First-principles data

| Crystal | Symmetry | System | Method | Result |
|---|---|---|---|---|
| tetragonal AgIn3P2Te2 | P-4m2 | - | r2SCAN's bands fitted to HSE06's (with spin-orbit coupling) | Eg of the adopted band structure in HSE06 with spin-orbit interaction 0.60 eV |
| BaAgIn6 | P4/mmm | - | r²SCAN | heat of formation -0.35 eV atom⁻¹ |
| Ca2ZnAsN | Fmmm | - | HSE06 | calculated energy band gap 0.00 eV |
| ZrTi3N3 | R3m | double counting: following, bands: r2scan, kelvin: 600, wavelength: 5000 | r2SCAN+DMFT at 600 K with no U on the anions | calculated paramagnetic-state gap in the dynamical mean-field theory calculation of optical properties 0.0 eV; DMFT reflectance at 5000 nm 82 %; optical absorption coefficient α at λ = 5000 nm (DMFT) 24.5 per μm; optical spectral weight ratio SW_DMFT/SW_band (0.5 eV cutoff) 107 %; flat-surface solar absorptivity calculated by DMFT 37 %; daylight transmittance of a 10 nm film of the metal from dynamical mean-field theory 28 % |
| monoclinic CrFeSi2 | P21 | - | r²SCAN | heat of formation -0.21 eV atom⁻¹ |
| rhombohedral Sc4ZnAl3 | R-3m | (11-23) surface plane | r²SCAN | E_vac − EF 3.66 eV |
| tetragonal NbMn2Ni9 | P4/mmm | - | r²SCAN | volume 11.5 Å³/atom |
| trigonal Ti2SnO6 | P-31m | - | r2SCAN, on the structure from B3LYP | ion-clamped dielectric constant from the r2SCAN meta-GGA 5.69 |
| half-Heusler LiMgAs | - | - | evGW0 from r2SCAN | minimum direct band gap (evGW0) 3.18 eV |
| orthorhombic CoPtAl | Cmcm | - | r²SCAN | largest local moment 1.76 μB; saturation magnetic polarisation Js 0.00 T; abs(P(EF)) 0.00 %; magnetic energy difference ΔE = E_other − EFM (lowest-energy other order) -68 meV per magnetic atom |
| orthorhombic SrCu2SiSe4 | I222 | - | HSE06 | heat of formation -0.88 eV atom⁻¹ |
| trigonal SrZn2Sb2 | P-3m1 | - | a learned potential, harmonic, on a structure that the potential relaxed and DFT didn't | minimum optical mode frequency at Γ from a machine-learning force field (MLFF, imaginary modes negative) 48 1/cm; highest zone-centre mode wavenumber from an ML force field neglecting LO/TO splitting 175 1/cm; lowest phonon frequency at cell-doubling wavevectors from a machine-learning potential (negative if imaginary) 16 1/cm; MLIP minimum phonon frequency ω_min (negative if imaginary, otherwise 0) 0 1/cm; maximum phonon frequency (machine-learning potential) 191 1/cm; average vibrational frequency calculated with a machine-learned force field 117 1/cm |